Within RPBE, Ir2 cluster adsorbed on clean TaC(100) (unreacted with the surface) (remark: the same calculation in r2SCAN+rVV10 missed its lab check) is found to have an energy of the heaped or upright form less the flat-lying form of 2.18 eV.
Within rev-vdW-DF2, Ag5 cluster adsorbed on clean GaAs(110) (unreacted with the surface) (remark: the same calculation in r2SCAN+rVV10 missed its lab check; the flat form isn't level) is found to have an energy of the heaped or upright form less the flat-lying form of 0.29 eV.